With r2SCAN, with independent particles, we obtain for cubic Nd6TbSe8 [Fm-3m] a film extinction coefficient at 365 nm of 0.62 and a film RI at 365 nm of 2.52.
Calculations on Sc2Pd2Tl [Cmmm] with r2SCAN, with independent particles yield a film extinction coefficient at 365 nm of 2.59 and a film RI at 365 nm of 2.54.